DFT results

amorphous HfO2 with 6.7 OH per nm², band of the bend of OH bonded to two Hf (mixed with the antisymmetric Hf-O stretch of OH bonded to two Hf; the 3rd highest in wavenumber of 4 such; one mode per cell) at the reacting site after the step O-H* + HfCl4 → O-HfCl3* + HCl, 1.2 nm² cell by rev-vdW-DF2 (remark: such values missed their lab check in r2SCAN+rVV10; one small patch, and a learned potential made the glass; the product may have lower forms) -> harmonic wavenumber 593 cm-1
(101)-oriented alpha-cristobalite SiO2 with 4.9 Q3 Si-OH surface sites per nm², band of the antisymmetric deformation of CH3 bonded to O (2 modes per cell) at the reacting site after the step O-H* + Hf(MeCp)2Me(OMe) → O-Hf(MeCp)Me(OMe)* + MeCpH, cell area 1.6 nm² by rev-vdW-DF2 (remark: such values missed their lab check in r2SCAN+rVV10; the product may have lower forms) -> harmonic wavenumber (intensity-weighted mean) 1439 cm-1
clean Mo(110), band of the O-H stretch of OH bonded to three Mo (one mode per cell) at the reacting site after the step H2O → OH* + H* (H2O dissociates at a bond to H), cell area 1.1 nm² by r2SCAN+rVV10 (remark: such values missed their lab check in r2SCAN+rVV10; the product may have lower forms) -> harmonic wavenumber 3746 cm-1, anharmonic wavenumber (Morse estimate) 3545 cm-1, harmonic wavenumber with D in place of H 2728 cm-1
amorphous InGaZnO4 slab bearing 6.9 OH per square nanometer of surface, band of the bend of OH bonded to two Zn (one mode per cell) at the reacting site after the step O-H* + O-MoO2Cl* → (O)2MoO2* + HCl (earlier: MoO2Cl2 binds at O-H and loses Cl as HCl), cell area 1.2 nm² by DFT (PBEsol) (remark: such values missed their lab check in r2SCAN+rVV10; one small patch, and a learned potential made the glass; the product may have lower forms) -> harmonic wavenumber 763 cm-1